Relaxed structures from a DFT study of these cases:
- an O vacancy with added H near the interface of amorphous Al2O3 on β-Ga2O3(-201)
- an O vacancy near the interface of amorphous Al2O3 on β-Ga2O3(-201)

They can include metastable forms and reference structures, such as a clean host or a free molecule. Learned potentials proposed many of the starting structures, and made any amorphous part.

A periodic cell (Al48Ga60HO161, charge +2, net moment 1 μB), relaxed in r2SCAN:
270
Lattice="10.5862 0 0 0.3246 10.5813 0 0 0 25.3893" pbc="T T T"
Al 0.461 9.931 0.035
Ga 5.962 8.686 0.115
Ga 3.679 6.664 0.222
Ga 7.837 0.148 0.443
Ga 9.882 2.255 0.367
Ga 1.707 4.241 0.42
O 3.396 4.856 0.796
O 5.448 6.947 0.768
O 1.003 2.673 1.05
O 0.422 5.524 1.049
O 7.603 9.07 1.013
O 4.76 9.96 1.088
O 9.594 0.475 1.183
O 6.199 4.026 1.185
O 8.396 6.137 1.162
O 6.658 1.44 1.277
O 3.869 1.904 1.263
O 2.605 7.701 1.268
O 10.487 8.495 1.304
O 1.85 10.431 1.308
O 8.785 3.384 1.393
Ga 6.447 5.891 2.025
Ga 4.334 3.769 2.102
Ga 2.078 1.607 2.235
Ga 1.041 7.183 2.239
Ga 8.691 8.023 2.185
Ga 3.206 9.274 2.175
Ga 5.064 0.797 2.447
Ga 7.269 2.901 2.525
Ga 9.372 4.948 2.48
Ga 10.847 10.11 2.636
O 4.935 5.316 3.127
O 7.12 7.36 3.146
O 2.759 3.218 3.158
O 3.32 0.374 3.304
O 9.901 6.71 3.255
O 5.505 2.523 3.35
O 7.671 4.636 3.37
O 2.076 6.033 3.42
O 4.292 8.185 3.409
O 1.496 8.83 3.403
O 9.26 9.443 3.448
O 0.633 1.081 3.48
O 10.523 3.922 3.55
O 6.464 10.248 3.504
O 8.336 1.758 3.606
Ga 3.783 6.499 3.963
Ga 5.99 8.53 4.017
Ga 1.656 4.364 4.068
Ga 7.8 0.093 4.163
Ga 10.018 2.263 4.157
Ga 9.77 6.872 5.13
Ga 3.208 0.508 5.163
Ga 5.392 2.637 5.212
Ga 7.577 4.758 5.222
Ga 1.398 8.943 5.247
O 4.91 0.945 5.724
O 9.283 5.197 5.731
O 0.864 7.27 5.743
O 7.091 3.07 5.761
O 3.082 9.42 5.756
O 4.236 3.835 5.941
O 1.504 4.481 5.933
O 6.422 5.953 5.946
O 3.679 6.599 5.867
O 8.623 8.044 5.947
O 5.877 8.7 5.9
O 7.701 0.248 6.003
O 2.077 1.706 5.963
O 9.886 2.382 6.003
O 10.808 10.156 5.978
Ga 4.867 5.372 6.939
Ga 4.116 8.339 6.942
Ga 0.521 1.124 6.979
Ga 8.123 2.015 7.019
Ga 2.695 3.244 6.966
Ga 10.306 4.134 6.989
Ga 1.915 6.223 6.955
Ga 7.069 7.477 6.952
Ga 9.251 9.575 6.98
Ga 6.273 10.47 6.977
O 9.336 0.762 8.006
O 6.567 1.428 8.02
O 0.939 2.889 7.99
O 8.752 3.557 8.026
O 3.125 5.012 7.983
O 0.369 5.647 8.01
O 5.299 7.11 7.975
O 2.547 7.766 7.961
O 7.479 9.214 7.992
O 4.738 9.875 7.988
O 1.554 0.06 8.222
O 3.736 2.186 8.211
O 5.903 4.313 8.218
O 8.093 6.415 8.225
O 10.278 8.518 8.231
Ga 3.258 0.496 8.746
Ga 5.42 2.635 8.783
Ga 7.59 4.748 8.797
Ga 9.793 6.835 8.783
Ga 1.399 8.95 8.755
Ga 0.82 3.029 9.838
Ga 3.011 5.137 9.844
Ga 5.208 7.227 9.832
Ga 7.378 9.341 9.844
Ga 9.226 0.889 9.853
O 0.329 1.35 10.422
O 2.513 3.461 10.415
O 6.887 7.671 10.446
O 9.054 9.799 10.447
O 4.695 5.573 10.451
O 3.16 0.622 10.615
O 10.251 4.226 10.623
O 1.858 6.33 10.645
O 4.05 8.418 10.613
O 1.282 9.077 10.623
O 6.233 10.548 10.635
O 8.076 2.083 10.656
O 5.322 2.754 10.659
O 7.488 4.865 10.677
O 9.681 6.969 10.661
Ga 1.389 0.257 11.601
Ga 6.513 1.51 11.643
Ga 3.568 2.396 11.64
Ga 8.702 3.641 11.633
Ga 2.493 7.855 11.626
Ga 10.117 8.716 11.649
Ga 4.675 9.96 11.602
Ga 5.722 4.504 11.707
Ga 0.297 5.751 11.652
Ga 7.918 6.603 11.701
O 2.036 1.778 12.631
O 2.91 9.587 12.64
O 10.746 10.261 12.642
O 4.766 1.154 12.721
O 4.155 3.937 12.685
O 6.358 6.033 12.724
O 8.572 8.133 12.703
O 9.752 2.604 12.841
O 6.944 3.251 12.757
O 9.125 5.365 12.77
O 0.699 7.513 12.76
O 7.535 0.461 12.905
O 1.331 4.698 12.854
O 5.714 8.903 12.855
O 3.48 6.854 12.957
Ga 9.263 0.912 13.315
Ga 0.887 2.998 13.326
Ga 5.192 7.249 13.436
Ga 7.408 9.34 13.378
Ga 3.004 5.152 13.458
Al 2.827 9.692 14.395
Al 4.646 1.179 14.498
Al 6.894 3.307 14.536
Al 0.537 7.619 14.549
Al 9.138 5.392 14.567
O 4.474 10.094 14.928
O 1.406 0.282 15.107
O 6.291 1.707 15.098
O 8.539 3.78 15.138
O 10.739 5.962 15.097
O 2.114 8.242 15.139
O 9.278 1.034 15.153
O 0.859 2.989 15.176
O 5.688 4.445 15.237
O 2.917 5.086 15.283
O 7.974 6.534 15.318
O 5.328 7.303 15.314
O 7.325 9.398 15.278
O 3.567 2.295 15.367
O 9.965 8.764 15.4
Al 6.367 5.969 15.935
Al 1.931 1.762 16.045
Al 10.721 10.4 15.965
Al 6.981 0.432 16.128
Al 9.845 2.736 16.082
Al 4.044 3.891 16.101
Al 5.455 8.928 16.187
Al 8.441 8.051 16.257
Al 1.322 5.135 16.408
Al 2.266 8.275 16.946
O 5.503 0 17.053
O 0.229 1.428 17.058
H 8.482 1.96 17.211
O 10.42 4.188 17.152
O 1.451 6.756 17.339
O 6.789 8.121 17.333
O 3.882 8.951 17.256
O 8.186 0.421 17.372
O 2.494 4.047 17.374
O 1.004 9.496 17.384
O 2.62 0.992 17.567
O 6.758 5.391 17.55
O 9.294 7.194 17.649
O 4.95 3.642 17.698
Al 4.015 0.029 17.962
Al 1.057 0.435 18.274
Al 8.19 6.006 18.375
Al 6.576 3.83 18.654
Al 3.606 4.159 18.71
Al 0.289 7.428 18.698
Al 10.147 4.107 18.887
Al 7.654 0.66 19.041
O 8.388 4.3 18.979
O 6.516 2.006 19.066
Al 6.606 8.305 19.108
O 10.627 5.759 19.543
O 3.917 5.641 19.589
O 2.012 7.984 19.569
O 4.334 0.463 19.683
O 7.491 6.873 19.738
O 4.877 8.383 19.682
O 7.475 9.678 19.742
O 1.089 0.195 19.944
O 0.386 2.897 19.86
O 10.221 8.613 19.899
O 9.061 0.743 19.998
O 3.387 2.957 19.999
Al 3.5 7.256 20.089
Al 5.073 2.13 20.199
O 5.789 3.989 20.317
Al 1.849 3.081 20.834
Al 4.375 9.726 20.808
Al 10.485 1.292 20.94
Al 1.158 9.131 20.851
Al 9.018 9.62 20.913
Al 4.991 5.377 21.177
Al 0.276 5.824 21.3
Al 7.965 6.528 21.419
O 1.623 4.673 21.661
O 4.066 6.897 21.746
O 2.874 9.427 21.747
O 9.196 5.25 21.841
O 5.462 1.673 21.911
O 10.572 10.236 21.937
O 1.525 1.822 21.957
O 6.361 6.243 22.031
O 0.878 7.335 21.967
O 8.621 8.06 21.951
O 5.519 9.39 22.081
O 7.788 0.011 22.327
O 9.473 2.229 22.264
O 4.306 4.342 22.534
Al 6.134 0.154 22.737
Al 5.467 7.674 22.813
Al 8.868 3.749 22.921
Al 5.546 3.139 22.954
Al 2.675 4.768 23.112
Al 9.235 0.664 23.247
O 7.148 3.712 23.486
Al 3.083 9.418 23.551
Al 1.723 1.729 23.686
Al 0.982 7.368 23.711
Al 8.614 8.294 23.709
O 6.896 7.962 23.975
O 3.05 0.541 24.083
O 2.12 3.417 24.115
O 2.233 6.14 24.157
O 9.869 7.043 24.23
O 4.257 8.172 24.16
O 1.511 8.952 24.247
O 0.226 1.033 24.362
O 9.741 4.16 24.409
O 9.397 9.739 24.41
O 5.243 2.424 24.506
O 6.173 10.529 24.478
O 8.247 1.679 24.684
Al 4.457 0.929 25.196
Al 6.839 2.859 25.238
Al 9.595 5.668 25.303

A periodic cell (Al48Ga60HO161, charge +2, net moment 1 μB), relaxed in r2SCAN:
270
Lattice="10.5862 0 0 0.3246 10.5813 0 0 0 25.3893" pbc="T T T"
Al 0.475 9.936 0.022
Ga 5.978 8.678 0.095
Ga 3.694 6.665 0.225
Ga 7.847 0.145 0.422
Ga 9.896 2.255 0.356
Ga 1.727 4.251 0.402
O 3.41 4.86 0.807
O 5.464 6.944 0.763
O 1.023 2.677 1.029
O 0.44 5.528 1.039
O 7.617 9.066 0.997
O 4.782 9.962 1.087
O 9.603 0.474 1.172
O 6.208 4.027 1.186
O 8.411 6.134 1.153
O 6.672 1.437 1.272
O 3.885 1.906 1.263
O 2.616 7.705 1.265
O 10.498 8.498 1.296
O 1.861 10.434 1.304
O 8.784 3.38 1.375
Ga 6.453 5.888 2.026
Ga 4.343 3.768 2.104
Ga 2.087 1.61 2.228
Ga 1.05 7.185 2.234
Ga 8.699 8.024 2.175
Ga 3.217 9.278 2.17
Ga 5.074 0.795 2.45
Ga 7.276 2.897 2.525
Ga 9.375 4.949 2.471
Ga 10.854 10.112 2.626
O 4.943 5.316 3.134
O 7.128 7.361 3.141
O 2.765 3.217 3.162
O 9.905 6.712 3.248
O 3.325 0.374 3.302
O 5.512 2.521 3.352
O 7.677 4.635 3.366
O 2.08 6.035 3.42
O 4.297 8.185 3.408
O 1.5 8.832 3.4
O 9.266 9.445 3.442
O 0.638 1.085 3.472
O 10.526 3.921 3.539
O 6.471 10.246 3.506
O 8.343 1.758 3.606
Ga 3.787 6.499 3.965
Ga 5.995 8.528 4.016
Ga 1.657 4.365 4.064
Ga 7.807 0.093 4.162
Ga 10.024 2.264 4.157
Ga 9.762 6.877 5.123
Ga 3.199 0.51 5.16
Ga 5.384 2.64 5.214
Ga 7.57 4.763 5.218
Ga 1.388 8.946 5.243
O 4.9 0.948 5.725
O 9.277 5.201 5.727
O 0.854 7.273 5.742
O 7.083 3.075 5.761
O 3.071 9.422 5.757
O 4.229 3.836 5.949
O 1.497 4.482 5.932
O 6.412 5.953 5.948
O 3.669 6.599 5.871
O 8.612 8.048 5.941
O 5.865 8.698 5.9
O 7.69 0.254 6.002
O 2.069 1.708 5.965
O 9.881 2.387 6.002
O 10.797 10.161 5.973
Ga 4.856 5.375 6.945
Ga 4.103 8.341 6.945
Ga 0.51 1.126 6.98
Ga 8.11 2.019 7.021
Ga 2.684 3.246 6.97
Ga 10.296 4.137 6.987
Ga 1.904 6.225 6.955
Ga 7.058 7.48 6.951
Ga 9.239 9.579 6.976
Ga 6.258 10.474 6.977
O 9.321 0.767 8.004
O 6.549 1.435 8.023
O 0.929 2.893 7.996
O 8.741 3.561 8.026
O 3.108 5.013 7.993
O 0.358 5.648 8.012
O 5.28 7.109 7.982
O 2.533 7.767 7.964
O 7.463 9.216 7.986
O 4.724 9.877 7.991
O 1.54 0.062 8.222
O 3.72 2.191 8.224
O 5.888 4.317 8.229
O 8.081 6.418 8.22
O 10.265 8.522 8.225
Ga 3.243 0.498 8.752
Ga 5.402 2.642 8.797
Ga 7.579 4.752 8.799
Ga 9.78 6.84 8.777
Ga 1.384 8.953 8.757
Ga 0.801 3.026 9.844
Ga 5.174 7.219 9.842
Ga 7.345 9.34 9.836
Ga 9.195 0.893 9.851
Ga 2.979 5.135 9.854
O 0.299 1.35 10.422
O 2.488 3.463 10.446
O 6.856 7.671 10.439
O 9.022 9.802 10.436
O 4.66 5.566 10.472
O 3.129 0.62 10.621
O 8.035 2.084 10.642
O 4.004 8.394 10.632
O 1.252 9.081 10.623
O 6.193 10.541 10.628
O 5.281 2.769 10.68
O 10.234 4.211 10.652
O 7.473 4.87 10.676
O 1.829 6.318 10.674
O 9.664 6.97 10.652
Ga 1.351 0.254 11.598
Ga 6.481 1.502 11.636
Ga 8.668 3.633 11.637
Ga 10.084 8.72 11.634
Ga 4.634 9.948 11.6
Ga 3.537 2.397 11.671
Ga 5.684 4.508 11.729
Ga 0.26 5.752 11.671
Ga 7.892 6.599 11.688
Ga 2.45 7.847 11.66
O 1.999 1.771 12.646
O 2.87 9.594 12.643
O 10.702 10.264 12.645
O 4.745 1.153 12.713
O 6.923 3.262 12.742
O 6.331 6.038 12.717
O 8.544 8.129 12.681
O 9.698 2.564 12.848
O 4.12 3.941 12.775
O 9.117 5.391 12.77
O 0.682 7.544 12.756
O 7.491 0.439 12.894
O 1.282 4.689 12.902
O 5.653 8.883 12.853
O 3.429 6.826 13.023
Ga 0.823 2.978 13.327
Ga 9.212 0.88 13.356
Ga 7.356 9.308 13.354
Ga 2.926 5.145 13.536
Ga 5.157 7.225 13.467
Al 2.76 9.749 14.393
Al 4.672 1.166 14.49
Al 6.936 3.342 14.517
Al 0.524 7.718 14.547
Al 9.15 5.473 14.575
O 4.419 10.13 14.932
O 1.267 0.265 15.123
O 6.285 1.754 15.079
O 8.56 3.836 15.063
O 10.769 6.05 15.064
O 2.121 8.278 15.137
O 9.021 1.047 15.22
O 0.786 2.936 15.176
O 5.771 4.527 15.24
O 7.251 9.393 15.232
O 3.549 2.299 15.314
O 5.304 7.305 15.329
O 2.857 4.977 15.444
O 8.018 6.605 15.373
O 9.942 8.804 15.404
Al 4.207 3.876 15.867
Al 7.199 0.474 16.026
Al 1.871 1.71 15.955
Al 9.757 2.822 16.106
Al 6.446 6.095 16.063
Al 5.487 8.978 16.148
Al 10.449 10.418 16.193
Al 1.246 5.298 16.444
Al 8.456 8.172 16.354
Al 2.277 8.396 16.934
O 5.606 0.034 17.018
O 10.281 4.359 17.017
O 0.111 1.478 17.106
O 1.448 6.897 17.315
O 6.721 7.971 17.301
O 3.906 9.04 17.252
O 8.665 10.364 17.254
O 0.994 9.559 17.445
O 2.613 1.075 17.517
O 4.677 3.752 17.586
O 6.954 5.194 17.568
O 9.329 7.229 17.682
Al 4.065 0.112 17.89
O 1.913 4.329 17.964
Al 1.065 0.527 18.287
Al 6.328 3.718 18.443
Al 8.419 5.87 18.394
H 8.609 3.465 18.506
Al 0.189 4.197 18.737
Al 0.335 7.532 18.704
Al 7.719 0.524 18.83
Al 3.444 4.226 18.76
O 6.49 1.929 18.904
O 8.848 4.227 19.091
Al 6.645 8.199 19.094
O 10.729 5.859 19.539
O 4.345 0.45 19.643
O 3.974 5.663 19.594
O 2.061 8.033 19.587
O 7.578 6.76 19.691
O 4.929 8.323 19.702
O 7.495 9.615 19.686
O 0.518 2.853 19.847
O 1.122 0.233 19.948
O 9.048 0.753 19.903
O 10.258 8.663 19.916
O 3.442 2.946 20.001
Al 3.515 7.259 20.131
Al 5.112 2.087 20.179
O 5.821 3.948 20.176
Al 1.195 9.182 20.848
Al 4.418 9.706 20.77
Al 10.47 1.324 20.889
Al 1.927 3.028 20.884
Al 9.022 9.638 20.884
Al 5.046 5.348 21.126
Al 0.324 5.832 21.296
Al 8.015 6.519 21.396
O 1.675 4.664 21.644
O 2.919 9.434 21.739
O 9.246 5.261 21.843
O 4.083 6.852 21.779
O 5.504 1.666 21.891
O 8.636 8.064 21.926
O 10.577 10.277 21.906
O 1.563 1.794 21.998
O 6.395 6.234 21.977
O 0.918 7.336 21.976
O 5.548 9.381 22.063
O 9.488 2.239 22.232
O 7.81 0.018 22.297
O 4.359 4.309 22.484
Al 6.16 0.139 22.723
Al 5.491 7.657 22.796
Al 8.899 3.758 22.901
Al 5.581 3.115 22.957
Al 2.737 4.787 23.09
Al 9.262 0.671 23.222
O 7.176 3.716 23.471
Al 3.116 9.427 23.544
Al 1.756 1.736 23.717
Al 1.015 7.371 23.713
Al 8.639 8.288 23.687
O 6.921 7.942 23.957
O 3.08 0.543 24.1
O 2.171 3.436 24.106
O 2.275 6.144 24.157
O 9.896 7.046 24.223
O 4.293 8.184 24.157
O 1.539 8.963 24.238
O 0.242 1.04 24.36
O 9.763 4.157 24.402
O 9.416 9.74 24.387
O 5.278 2.416 24.508
O 6.204 10.521 24.468
O 8.264 1.678 24.669
Al 4.491 0.924 25.204
Al 6.874 2.866 25.242
Al 9.613 5.67 25.292

A periodic cell (Al48Ga60HO161, charge +1), relaxed in r2SCAN:
270
Lattice="10.5862 0 0 0.3246 10.5813 0 0 0 25.3893" pbc="T T T"
Al 0.46 9.956 0.023
Ga 5.967 8.696 0.101
Ga 3.684 6.675 0.225
Ga 9.884 2.268 0.347
Ga 7.834 0.16 0.416
Ga 1.712 4.253 0.419
O 3.398 4.868 0.804
O 5.454 6.956 0.764
O 1.003 2.686 1.044
O 0.425 5.537 1.041
O 7.606 9.085 1.004
O 4.77 9.976 1.081
O 9.595 0.485 1.168
O 6.201 4.041 1.189
O 8.399 6.146 1.155
O 6.664 1.452 1.273
O 3.875 1.918 1.263
O 2.608 7.714 1.269
O 10.488 8.509 1.298
O 1.852 10.446 1.306
O 8.776 3.395 1.373
Ga 6.446 5.9 2.026
Ga 4.337 3.778 2.104
Ga 2.078 1.617 2.231
Ga 1.041 7.197 2.24
Ga 8.691 8.037 2.176
Ga 3.209 9.288 2.174
Ga 5.067 0.805 2.446
Ga 7.27 2.908 2.526
Ga 9.369 4.959 2.474
Ga 10.846 10.121 2.627
O 4.935 5.327 3.129
O 7.121 7.371 3.138
O 2.756 3.228 3.157
O 9.899 6.721 3.25
O 3.32 0.383 3.302
O 5.506 2.531 3.351
O 7.673 4.643 3.369
O 2.076 6.04 3.414
O 4.294 8.192 3.402
O 1.493 8.841 3.401
O 9.259 9.455 3.44
O 0.632 1.091 3.473
O 10.522 3.928 3.537
O 6.467 10.254 3.5
O 8.341 1.764 3.599
Ga 3.781 6.508 3.967
Ga 5.99 8.537 4.019
Ga 1.653 4.373 4.069
Ga 7.801 0.102 4.164
Ga 10.02 2.272 4.161
Ga 9.762 6.879 5.131
Ga 3.2 0.515 5.166
Ga 5.386 2.642 5.218
Ga 7.572 4.764 5.226
Ga 1.387 8.951 5.25
O 4.907 0.946 5.715
O 9.282 5.199 5.721
O 0.861 7.271 5.731
O 3.077 9.421 5.745
O 7.09 3.072 5.751
O 4.228 3.839 5.94
O 1.497 4.484 5.931
O 6.413 5.958 5.942
O 3.672 6.602 5.866
O 8.612 8.052 5.941
O 5.869 8.703 5.897
O 7.694 0.254 6.001
O 2.067 1.712 5.963
O 9.882 2.388 6.003
O 10.797 10.165 5.976
Ga 4.86 5.375 6.947
Ga 4.106 8.344 6.945
Ga 0.512 1.129 6.991
Ga 8.115 2.02 7.026
Ga 2.687 3.247 6.976
Ga 10.298 4.138 6.995
Ga 1.905 6.227 6.959
Ga 7.061 7.481 6.96
Ga 9.24 9.581 6.988
Ga 6.263 10.474 6.981
O 9.326 0.769 8.009
O 6.554 1.436 8.011
O 0.93 2.894 7.998
O 8.74 3.566 8.019
O 3.115 5.012 7.984
O 0.357 5.653 8.004
O 5.286 7.112 7.974
O 2.533 7.772 7.951
O 7.467 9.217 7.99
O 4.723 9.882 7.979
O 1.551 0.056 8.215
O 3.734 2.182 8.206
O 5.902 4.309 8.211
O 8.091 6.41 8.212
O 10.276 8.511 8.215
Ga 3.249 0.497 8.763
Ga 5.412 2.636 8.8
Ga 7.583 4.75 8.814
Ga 9.783 6.837 8.794
Ga 1.388 8.951 8.766
Ga 5.187 7.227 9.843
Ga 9.205 0.894 9.868
Ga 0.803 3.026 9.859
Ga 2.999 5.125 9.854
Ga 7.356 9.342 9.855
O 0.318 1.34 10.414
O 2.506 3.445 10.412
O 4.688 5.561 10.439
O 6.874 7.662 10.425
O 9.047 9.788 10.417
O 3.136 0.622 10.624
O 8.052 2.095 10.649
O 10.226 4.214 10.641
O 1.837 6.314 10.636
O 4.019 8.421 10.6
O 1.264 9.07 10.624
O 6.2 10.556 10.612
O 5.308 2.756 10.665
O 7.481 4.87 10.683
O 9.668 6.96 10.661
Ga 1.366 0.254 11.62
Ga 2.47 7.844 11.63
Ga 4.652 9.962 11.613
Ga 6.492 1.509 11.654
Ga 3.548 2.388 11.67
Ga 8.676 3.638 11.675
Ga 5.711 4.506 11.722
Ga 0.277 5.74 11.671
Ga 7.899 6.604 11.716
Ga 10.091 8.711 11.658
O 2.003 1.778 12.646
O 10.718 10.26 12.626
O 4.749 1.149 12.725
O 4.143 3.931 12.686
O 6.334 6.044 12.714
O 0.701 7.485 12.741
O 8.535 8.147 12.669
O 2.886 9.582 12.651
O 7.53 0.435 12.85
O 6.937 3.274 12.768
O 9.113 5.372 12.798
O 5.687 8.895 12.828
O 9.723 2.571 12.864
O 1.317 4.663 12.853
O 3.47 6.825 12.93
Ga 9.233 0.88 13.347
Ga 0.846 2.982 13.376
Ga 7.373 9.336 13.398
Ga 2.984 5.135 13.46
Ga 5.166 7.253 13.45
Al 2.8 9.693 14.416
Al 4.683 1.175 14.53
Al 0.584 7.566 14.537
Al 6.877 3.338 14.569
Al 9.123 5.423 14.621
O 4.449 10.118 14.944
O 1.31 0.208 15.142
O 6.309 1.718 15.053
O 0.183 5.914 15.103
O 2.173 8.182 15.117
O 9.103 0.975 15.203
O 0.779 2.899 15.218
O 8.531 3.792 15.166
O 7.262 9.477 15.247
O 5.681 4.5 15.257
O 2.89 5.051 15.277
O 5.327 7.354 15.3
O 10.017 8.685 15.283
O 3.543 2.279 15.369
O 8.001 6.594 15.369
Al 1.887 1.681 16.016
Al 6.388 6.059 15.96
Al 7.352 0.589 16.114
Al 4.038 3.885 16.095
Al 10.542 10.263 16.109
Al 9.748 2.685 16.18
Al 5.554 9.018 16.151
Al 1.312 5.117 16.43
Al 8.508 8.241 16.372
Al 2.335 8.231 16.912
O 5.573 0.063 17.109
O 0.128 1.328 17.11
O 8.911 9.95 17.14
O 10.407 4.148 17.185
O 3.925 8.954 17.247
O 1.506 6.73 17.348
O 6.764 8.087 17.316
O 2.495 4.065 17.395
O 1.048 9.384 17.432
O 2.598 0.965 17.549
O 6.752 5.406 17.562
O 4.948 3.64 17.702
O 9.345 7.174 17.666
Al 4.024 0.019 17.939
H 6.135 1.575 18.188
Al 1.067 0.361 18.269
Al 8.189 6.046 18.359
Al 8.052 0.443 18.571
Al 6.59 3.877 18.624
Al 3.611 4.183 18.708
Al 0.328 7.46 18.671
Al 10.134 4.131 18.916
O 6.419 1.996 19.028
O 8.38 4.351 19.02
Al 6.62 8.353 19.07
O 10.672 5.769 19.548
O 3.98 5.653 19.591
O 2.041 7.968 19.615
O 7.572 9.715 19.604
O 4.299 0.49 19.686
O 7.483 6.911 19.726
O 4.899 8.413 19.692
O 9.149 0.73 19.864
O 0.383 2.921 19.884
O 10.252 8.617 19.909
O 1.149 0.188 19.951
O 3.377 3.002 20.018
Al 3.545 7.265 20.087
Al 5.01 2.142 20.237
O 5.821 3.963 20.328
Al 1.84 3.121 20.846
Al 4.368 9.747 20.805
Al 9.013 9.662 20.848
Al 10.511 1.302 20.893
Al 1.175 9.13 20.858
Al 5.03 5.379 21.172
Al 0.298 5.866 21.293
Al 7.983 6.558 21.388
O 1.636 4.709 21.678
O 9.216 5.285 21.84
O 4.095 6.903 21.752
O 2.887 9.444 21.773
O 5.445 1.688 21.928
O 8.619 8.096 21.929
O 10.571 10.275 21.911
O 1.544 1.845 21.958
O 6.39 6.252 22.029
O 0.886 7.367 21.99
O 5.534 9.408 22.067
O 9.474 2.248 22.229
O 7.796 0.052 22.276
O 4.328 4.361 22.54
Al 6.148 0.171 22.716
Al 5.485 7.689 22.797
Al 8.883 3.772 22.895
Al 5.564 3.158 22.959
Al 2.698 4.793 23.114
Al 9.245 0.683 23.206
O 7.167 3.731 23.484
Al 3.097 9.439 23.562
Al 1.737 1.749 23.682
Al 0.995 7.388 23.725
Al 8.626 8.308 23.683
O 6.909 7.979 23.967
O 3.063 0.564 24.093
O 2.137 3.44 24.117
O 2.255 6.164 24.167
O 9.877 7.062 24.231
O 4.28 8.197 24.163
O 0.233 1.054 24.349
O 1.523 8.974 24.259
O 9.75 4.171 24.397
O 9.399 9.759 24.385
O 5.262 2.451 24.515
O 6.196 10.552 24.466
O 8.254 1.694 24.67
Al 4.478 0.952 25.193
Al 6.863 2.884 25.239
Al 9.598 5.679 25.293
